Simulation summary

Pb2Cd2S3Te in Cm, +0.8% uniaxial strain along [010] by PBEsol => volume 24.7 Å³/atom
In$_{2}$O$_{6}$Zn$_{3}$ in R3m, -1.5% equibiaxial strain in (0001) by PET-OMAD-S (machine-learned potential) => lowest optical phonon at the zone centre (negative if imaginary) 50.67 cm⁻¹
Hg$_{2}$InKSe$_{4}$ in I222 by r2SCAN+D3(BJ)-ATM => static dielectric constant 9.5
Ag$_{2}$GeSe$_{2}$Te$_{2}$Zn in C2 by GW (G₀W₀@r2SCAN) => computed smallest direct gap 0.341 eV
L12 CrPt3 in Pm-3m, -1.5% biaxial strain in the (001) plane by HSE06 (remark: without LO-TO splitting) => highest zone-center phonon 218 cm-1
Fe3PtN in Pm-3m by PBEsol => formation energy -0.24 eV/atom
CuRhTi in C2/c by PET-OMat-S (machine-learned potential) => volume 14.1 Å³/atom
Al$_{2}$S$_{2}$Te in C2/m by PET-MAD-S 1.6+D3(BJ) (machine-learned potential) => shear modulus (Hill average) 17.70 GPa, Young's modulus (Hill average) 44.10 GPa, highest zone-centre vibration of the computed cell 479.6 cm⁻¹, Poisson's ratio (Hill average) 0.246
CNbTa in P31m by vdW-DF-cx => volume 13.8 Å³/atom
Nb$_{5}$Ti in Cmmm, under 7.5 GPa pressure by HLE17 => density of states within about 0.2 eV of the Fermi level 1.639 states/eV per atom
Al$_{2}$Au$_{2}$S$_{3}$Se in P1 by PBEsol => volume 19.3 Å³/atom
PbPtSe in Pca2$_{1}$, with the lattice vectors of PtSnSe by PBEsol => computed band gap 0.00 eV